First-principles data

We ran DFT-r2SCAN on a neutral Pd vacancy (V_Pd) (site 1 of 3) in Sr₂Pd₄Zn₃Al [P4̄m2] (30-atom cell, μ_i = μ_i(pure element)) and found that its defect formation energy is 1.50 eV.
We ran PET-MAD-S 1.6 (machine-learned potential) on a neutral F vacancy (V_F) (4-fold site) in K₂NaCdF₆ [I4/m] (30-atom cell, μ_i = μ_i(pure element)) and found that its defect formation energy is 0.87 eV.
We ran SevenNet-l3i5 (machine-learned potential) on La₄CoBi₂ [I4/mmm] and found that its energy of formation is -0.69 eV per atom.
We ran DFT-HSE06 on SrCa3Ge2 [Pmc21] and found that its lattice constant a is 4.910 Å, its lattice constant b is 9.118 Å, its lattice constant c is 7.948 Å, its density is 3.296 g/cm³, its mean distance to the nearest neighbour is 3.078 Å and its mean distance from Ge to its 9 nearest neighbours is 3.267 Å.
We ran DFT-HSE06 on Fe substituting for Ir in MoIr3 [P63/mmc] (1 in 18) and found that its substitution energy is 0.45 eV.
When LiCaGaF6 [P312] is calculated with DFT-PBEsol (remark: without LO-TO splitting), the top optical phonon is 532 cm⁻¹.
When neutral interstitial O (Oᵢ) in Pb₂AlTaO₆ [Fm3̄m] (30-atom cell, μ_i = μ_i(pure element)) is calculated with DFT-PBEsol, the defect formation energy is 1.82 eV.
When Sr₂TiSnO₆ [Fm3̄m] is calculated with DFT-r2SCAN, the volume is 12.7 Å³ per atom.
When the (11-20) surface of Cs2SiH6 [P-3m1] (11.5 Å film) is calculated with SCAN, the ionization potential is 3.90 eV.
When a (110)-oriented YAlC surface [Cmcm] (9.7 Å thick) is calculated with r2SCAN+SOC, the work function is 3.17 eV.
We ran HSE03 on In₇GeN₆As₂ [P1] (middle dopant pair) (remark: doubtful) and found that its density of states within about 0.4 eV of the Fermi level is 0.130 states/eV per atom.
When the (10-10) surface of ScZn2 [P63/mmc] (4.5 Å film) is calculated with DFT-HSE06 (remark: doubtful: it includes the strain energy of another functional's geometry), the surface energy is 1.31 J/m².